DFT results

A rhenium atom occupying a vanadium lattice site (Re_{V}) in V2AlC (vanadium aluminum carbide) (P6_3/mmc, #194) was studied in r2SCAN, where its atomic magnetic moment of rhenium equals 0 μB, its trace of the relaxation volume tensor equals 1.6 Å3 and its shortest rhenium-carbon distance equals 2.07 angstrom.